| Compound | Space group | System | Method | Result |
|---|---|---|---|---|
| MnRu₂As | Fm3̄m | - | DFT (LDA) | density of states within about 0.4 eV of the Fermi energy 0.692 states/eV per atom; spin polarisation near the Fermi level 55.32 %; maximum spin magnetic moment on a single atom 3.157 μB |
| Ba₂Pt₃PdGe₄ | P4̄m2 | neutral vacancy on the germanium sublattice (site 3 of 3), 30 atoms/cell | DFT (r2SCAN) | density of states within about 0.4 eV of the Fermi energy 0.441 states/eV per atom |
| HfVS₄ | P3̄m1 | bismuth-on-hafnium substitution, 1 in every 6 substituted | OFR2 | density of states within about 0.4 eV of the Fermi energy 0.482 states/eV per atom; spin polarisation near the Fermi level 71.51 %; net spin magnetic moment per cell 6.134 μB; maximum spin magnetic moment on a single atom 1.241 μB |
| Cu | C2/m | - | DFT (r2SCAN) | density of states within about 0.4 eV of the Fermi energy 0.273 states/eV per atom |
| Y5Ge3 | P63/mcm | Au substituting for Ge, 1 in 12 | OFR2 | density of states within about 0.4 eV of the Fermi energy 0.650 states/eV per atom |
| Ti₂RhNiSb₂ | R3m | gallium-on-antimony substitution (next to 3 Ni, 1 Rh and 6 Ti), 1 in every 8 substituted | DFT (PBEsol) | density of states within about 0.4 eV of the Fermi energy 0.746 states/eV per atom |
| Sc₅Sb₄Bi | Immm | neutral vacancy on the scandium sublattice (site 2 of 3), 30 atoms/cell | DFT (PBEsol) | density of states within about 0.4 eV of the Fermi energy 0.355 states/eV per atom |
| Ta2NbV3N6 | P-6 | neutral V-on-Ta antisite (site 2 of 2), 36-atom cell | DFT (PBEsol) | density of states within about 0.4 eV of the Fermi energy 0.300 states/eV per atom |
| Ba₂CuO₃ | Immm | - | optB88-vdW | density of states within about 0.4 eV of the Fermi energy 0.128 states/eV per atom |
| UReB₃ | P6₃/mmc | - | r2SCAN+D3(BJ)+SOC | density of states within about 0.4 eV of the Fermi energy 0.669 states/eV per atom |
| SrPd₃CuB | P6/mmm | indium-on-palladium substitution, 1 in every 18 substituted | DFT (PBEsol) | density of states within about 0.4 eV of the Fermi energy 0.341 states/eV per atom |
| Mo2BC | Cmcm | P substituting for C, 1 in 8 | DFT (r2SCAN) | density of states within about 0.4 eV of the Fermi energy 0.372 states/eV per atom |
| Zn₂Sn₂PBiSb₂ | C2 | - | vdW-DF3-opt1 | density of states within about 0.4 eV of the Fermi energy 0.080 states/eV per atom |
| Lu₃NiAl₃Ge₂ | P6̄2m | - | DFT (PBEsol) | density of states within about 0.4 eV of the Fermi energy 0.421 states/eV per atom |
| U4Re7Si6 | Im-3m | - | BEEF-vdW | density of states within about 0.4 eV of the Fermi energy 0.942 states/eV per atom |
| Fe₂TlS₂ | I4/mmm | - | DFT (r2SCAN) | density of states within about 0.4 eV of the Fermi energy 0.441 states/eV per atom |